Calculated properties

crystal	symmetry	theory	remark	result
ZnBe$_{2}$CrN$_{4}$	Pc	r2SCAN	-	magnetization M 0.00 Bohr magnetons per atom
Ta5Os4Ir4Pt3	P-42m	PBE	-	enthalpy of formation -0.47 eV/atom
Ba$_{18}$Dy$_{7}$Ga$_{5}$O$_{36}$	P$\bar{3}$	HSE06	4f levels left out	calculated band gap 4.91 eV
YIr$_{2}$Ga$_{3}$	P6/mmm	r2SCAN	-	calculated band gap 0.00 eV